First-principles data

## methylated amorphous SiO2 (a model of SiOCH), with 2.8 Si-CH3 and 1.4 OH per nm², (2,4-dimethylpentadienyl)(ethylcyclopentadienyl)ruthenium adsorbed on a full inhibitor layer of (dimethylamino)trimethylsilane (bound by SiMe3(NMe2) + H* → SiC3H9* + C2H7N; 0.7 per nm²), 1.45 nm² cell, gas at 10 Pa
transition-state theory on r2SCAN+rVV10 results
remark: not checked against measurements; one patch of a glass that a learned potential made; the slab may have a lower form; with estimated vibrations
base-10 logarithm of the equilibrium fractional coverage of the intact adsorbate at 250 °C, without reactions: -9.1